Calculated properties

formula  case  method  remark  result
bare monoclinic ZrO2(-111)  surface O atom (bonded to 2 Zr, and to Si of the adsorbate; 0.1 Å above the adsorbate-free surface's top heavy atom) beside reacted SiMe3F (split into C3H9Si (on O) and F (on Zr)), coverage 0.75 per nm²  r2SCAN ΔSCF on r2SCAN+rVV10 geometries  its lab check passed, but had no case like this; other products may be lower  EB(O 1s) (adsorbate-free surface E_vac = 0, calibrated to one experimental line) 536.03 eV; ΔBE(O 1s) vs. the substrate peak 0.88 eV; initial-state component of the O 1s binding energy shift with respect to the substrate line 0.16 eV; final-state contribution to the O 1s core-level shift relative to the substrate peak 0.72 eV
(101)-oriented α-cristobalite SiO2 with a single-silanol surface concentration of 4.9 × 10¹⁴ cm⁻²  C atom (in CH5O3Si; bonded to 3 H and Si) of the adsorbed product of the step O-SiH2Me* + O3 → O-SiHMe(OOOH)* (earlier: SiH3Me binds at O-H and loses H as H2), adsorbate coverage of 0.61 per nm²  r2SCAN+rVV10  the product may have lower forms  bonded C–H distance 1.09 Å; bonded C–Si distance 1.84 Å; perpendicular height above the outermost heavy atom of the adsorbate-free substrate 1.4 Å
amorphous In-Ga-Zn oxide (In:Ga:Zn = 2:3:1)  O atom (neighbours Zn at 1.96 Å (which has 4 O), In at 2.11 Å (5 O), In at 2.23 Å (6 O), In at 2.46 Å (5 O); 2.14 Å from the defect) at an O vacancy (charge +2; the missing O was bonded to 2 In and 1 Ga; nearest metals In at 1.7 Å, Ga at 2.1 Å, In at 2.5 Å, Ga at 2.8 Å and Zn at 3.0 Å), 1 eV broadening, energy scale calibrated to ZnO's measured peak  r2SCAN with half a core hole  such values missed their lab check; a learned potential made the glass; includes a lasting rearrangement of the glass  O K-edge absorption onset at a cross section of 0.25 Mb 531.32 eV; normalized first moment of the O K-edge XAS spectrum over 528–548 eV 538.16 eV; X-ray absorption peak energy Ep (O K edge, 1st of 2 peaks) 532.7 eV; energy of the 2nd of 2 maxima in the oxygen K-edge X-ray absorption spectrum 538.4 eV
amorphous indium-zinc oxide (1:2 In:Zn)  Zn atom (bonded to 4 O; 3.98 Å from the defect) at interstitial H (charge -1; as H on metal; nearest metals Zn at 1.6 Å, Zn at 1.7 Å, In at 2.8 Å, Zn at 2.8 Å and Zn at 3.3 Å)  DFT (r2SCAN)  not checked against measurements; a learned potential made the glass; usually not the lowest form at this charge; without the cell's charged background, about 0.2 eV higher per unit of positive charge; with the core hole its sign may differ  Zn 1s binding energy shift in the initial-state approximation, relative to the Zn mean in the pristine film 0.07 eV; initial-state ΔBE(Zn 1s) vs. the same atom without the defect -0.02 eV